Calculated properties

When a polar Pca2_1 HfO2(111) slab between the (0001) faces of two ruthenium electrodes shorted together (6 cation planes thick, hcp Ru strained to fit the film, abrupt single-domain model, polarization counted from cubic fluorite, with 1/2 O added and 1/2 H added for each outermost cation at its top interface, polarized toward the top interface, at the interface that the polarization points toward) is calculated with r2SCAN+rVV10 (remark: not checked against measurements), the area-normalised count of contacts from film hafnium to electrode ruthenium is 29.0 per nm², the minimum Hf(film)–Ru(electrode) interatomic distance d_min is 2.97 Å and the average Hf(film)–Ru(electrode) bond length is 3.52 Å.
We ran binary-encounter-Bethe (BEB) theory on G0W0 levels//ωB97X-D3(BJ) on gaseous MoCl2I (name: dichloroiodomolybdenum) (remark: not checked against measurements) and found that its total electron ionization (EI) cross-section maximum is 17.4 Å² and its electron energy at which the ionization cross section peaks is 64 eV.
When the dissociation of adsorbed Al(CH3CH(CH2)CH3)2I into adsorbed Al(CH3CH(CH2)CH3)2 and adsorbed I on Al/Cu-terminated η2-CuAl(001), indexed with b < c < a is calculated with optB88-vdW//rev-vdW-DF2 (remark: this method puts whole depositions too far uphill), the energy change of the surface reaction, each species adsorbed on its own is -0.01 eV.
We ran rev-vdW-DF2 on the reaction Pt(CH3)3(Cp)* → Pt(CH3)3* + (Cp)* on Si-terminated PtSi(011) (axes b < a < c) precovered with 2.5 H per nm² (in-plane cell area 1.58 nm²) (remark: this method missed its lab check on clean surfaces' barriers; the path may rise further; only an estimate, as no saddle converged) and found that its activation energy from the adsorbed reactant is 0.35 eV.
We ran PBEsol on rescaled r2SCAN geometries on mode I cleavage on (0001) in hexagonal Si in P6_3/mmc (2H diamond-type polytype, separated between layers 2.37 Å apart) (remark: not checked against measurements) and found that its unrelaxed cleavage energy (total for both faces) is 3.41 J m⁻² and its maximum traction under rigid separation (estimated at the r2SCAN peak-traction opening) is 22.1 GPa.
When one Cl2 molecule in regular-density glassy SiO2 (structure created by bond switching) (at one cell's bottleneck, in a ring of 7 Si and 7 O atoms, centred 2.54 Å from the nearest atom of the undisturbed glass, closest contact Cl to O 2.61 Å) is calculated with transition-state theory on r2SCAN+rVV10 (remark: not checked against measurements; the glass is a bond-switching model; may hold only below about 10^4 Pa; uncertain by an order of magnitude or more; a real film may be far more permeable), the decimal logarithm of the permeability P (mol m⁻¹ s⁻¹ Pa⁻¹) of that simulation cell in the dilute-gas limit at 25 °C is -38.8.
When a defect pair of a substitutional carbon impurity at the oxygen site and a substitutional silicon impurity at the hafnium site (C(O)–Si(Hf)) in o-HfO2 in Pca2_1 (defect charge -1, S = 1/2, O position (4 × Hf, d_avg = 2.18 Å), ~C1 point symmetry) is calculated with DD-PBE0 on HSE06 geometries (remark: this charge is never the stable one; the electron may be partly the host's own), the net unpaired spin on all carbon atoms combined is 0.70 electrons, the net unpaired spin on all hafnium atoms combined is 0.11 electrons, the net unpaired spin on all oxygen atoms combined is 0.19 electrons and the net unpaired spin on all silicon atoms combined is 0.00 electrons.
When the recoil ejection of Cl from the surface of bare p(2×2) buckled-dimer (100) surface of germanium modified by adding 3.1 chlorine atoms per square nanometer (T = 0 K, cell area A = 1.28 nm², outward recoil ⊥ surface, outermost Cl bound to 1 surface Ge) is calculated with r2SCAN molecular dynamics (remark: this method missed its lab check on differences between elements' cohesive energies), the threshold recoil energy is 3.95 eV and the threshold recoil energy normalized to the frozen-atom removal energy is 1.11.
When the etch step (*Ge)2(*GeH)SiF + HF(g) + H2O(g) → (*Ge)(*GeH)SiF2 + *GeH + H2O(g) (HF breaking the Si-Ge back bond, with H2O as the proton's relay) on Si0.5Ge0.5(100)-(2×1):H (one H per dimer atom) (at the silicon atom that originally has one 1.61 Å Si-F bond and 2.38, 2.39 and 2.45 Å Si-Ge bonds, losing the 2.39 Å bond, 1.22 nm² per cell) is calculated with r2SCAN+rVV10 (remark: one random arrangement of the alloy), the product Si-F bond length (new bond) is 1.60 Å and the product Ge-H bond length (new bond) is 1.54 Å.
We ran RPBE//r2SCAN+rVV10 on the reaction N-H* + Al(OMe)3 → N-Al(OMe)2* + MeOH (first ligand exchange) on β-Si3N4(0001) terminated with 6.0 NH2 and 6.0 NH groups per nm² (in-plane supercell area of 1.50 nm²) (remark: r2SCAN+rVV10 missed its lab check on barriers; a higher saddle may lie on the way; a lower path may exist) and found that its activation energy from the adsorbed state is 2.22 eV, its ΔE_TS (vs. separated reactants) is 1.34 eV and its back-reaction barrier from the surface-bound products is 0.67 eV.
We ran harmonic transition-state theory on optB88-vdW//rev-vdW-DF2 on the reaction MoO2(CH3)I* → MoO2I* + CH3* on Mo(111) (remark: the same calculation in rev-vdW-DF2 missed its lab check on barriers) and found that its log10 of the forward rate constant in s⁻¹ at 200 °C is 13.0, its log10 of the forward rate constant in s⁻¹ at 300 °C is 13.1 and its log10 of the forward rate constant in s⁻¹ at 400 °C is 13.1.
We ran RPBE ΔSCF on r2SCAN+rVV10 geometries on a Ru atom (bonded to H and 6 C, and to 2 Si and Ni of the surface) of intact adsorbed RuCp2 on clean NiSi(010) surface (indexed in Pnma with b as the shortest axis) (θ = 0.89 nm⁻²) (remark: its lab check passed, but had no case like this; the thin slab distorts; the surface is metastable, as it has a lower form; partly dissociated, with a bond stretched by over 18%; its calibration, in a metal, may not carry over; less sure for a transition metal in a compound) and found that its Ru 3d5/2 BE (vs. E_F, one-point calibration to experiment) is 280.03 eV.
When a Zn atom (bonded to 3 O; to 4 O without the defect; 1.78 Å from the defect) at an O vacancy (charge 0; the missing O was bonded to 1 In, 1 Ga and 2 Zn; nearest metals In at 1.5 Å, Zn at 1.8 Å, Ga at 2.0 Å, Zn at 2.5 Å and Ga at 3.6 Å) in amorphous In-Ga-Zn-O (In:Ga:Zn = 1:3:2) is calculated with DFT-r2SCAN (remark: such values missed their lab check; a learned potential made the glass), the electric quadrupole interaction constant C_Q(⁶⁷Zn) is -13.5 MHz and the quadrupolar asymmetry parameter η_Q is 0.27.
When the decomposition of surface-bound HCHO to surface-bound HCO and H on Ru(0001) with 2.9 coadsorbed CH2CHCH2 per nm² (in-plane cell area 1.02 nm²) is calculated with RPBE//rev-vdW-DF2 (remark: not checked against measurements; an adsorbed state may be short-lived), the energy change of the surface reaction, each species adsorbed on its own is -0.24 eV.
We ran optB88-vdW on rev-vdW-DF2 geometries on an ordered monolayer of the thiol C10H5F17S (R-SH → RS* + ½ H2, R = 1H,1H,2H,2H-perfluorodecyl) on clean Cu(110) (molecular coverage 3.72 nm⁻², 2 per periodic cell) (remark: this kind of calculation missed its lab check; without the metal adatoms that real thiolates bind; such changes were mostly too negative; noisy by about 0.05 eV; a thicker slab binds a little more weakly) and found that its ΔWF upon coating is 0.84 eV.
When SiHCl2 on Si-terminated tetragonal WSi2(112) with 14.5 preadsorbed F atoms per nm² (in-plane cell area 1.24 nm²) is calculated with r2SCAN+rVV10//rev-vdW-DF2 (remark: the same calculation in rev-vdW-DF2 missed its lab check on clean surfaces; the surface itself rearranges; the layer rearranges into a higher form than its reference, and a lower one may exist; the layer has a lower arrangement that the search missed; may include a further rebuilding of the surface), the formation energy relative to HCl(g), SiH4(g) and H2(g) is -2.07 eV.